According to vdW-DF2, a (100)-oriented surface of iron platinum (space group C2/m, monoclinic) (13.0 Å film) has a WF of 5.0 eV.
At the hybrid DFT (HSE06) level, the (100) surface of CoAg3Cu2 (space group C2/m) (12.3 Å film) shows a calculated electronic band gap of 0.0 eV.
According to DFT (PBEsol), Si substituting for Sb in Ba2NiSbO6 (space group Fm-3m) (1 in 4) has a substitution energy of -1.4 eV.
At the hybrid DFT (HSE06) level, an Al substitutional on P in chalcopyrite-type CuPN2 (1 in 8) shows a calculated largest eigenvalue gap in the neighborhood of the Fermi level of 2.637 eV, a calculated HOMO-LUMO energy gap ΔE_HL of 0.000 eV, a total magnetization of the cell of 2 μ_B and a maximum local spin moment of 0.205 μ_B.
According to r2SCAN+SOC, an Ag substitutional on In in Mg5PdIn (space group P4/mmm, tetragonal) (1 in 4) (remark: doubtful: it includes the strain energy of another functional's geometry) has a substitution energy of 0.4 eV.
According to DFT (PBEsol), neutral antisite Ta on the Ir sublattice in Ta4IrC2 (space group Cmcm, orthorhombic) (42-atom cell, from the pure elements) has an E_form of 2.1 eV.
At the DFT (r2SCAN) level, a (001)-oriented surface of Nb2Ni7 (space group C2/m, monoclinic) (11.7 Å film) shows an average nearest-neighbour interatomic distance of 2.399 Å, a z_max − z_min of the slab's atomic positions of 9.956 Å and a smallest interatomic separation of 2.281 Å.
At the hybrid DFT (HSE06) level, a (100)-oriented surface of Ta4AlGe (space group I422, tetragonal) (12.5 Å film) (remark: doubtful: it includes the strain energy of another functional's geometry) shows a specific surface energy of 2.9 J m⁻².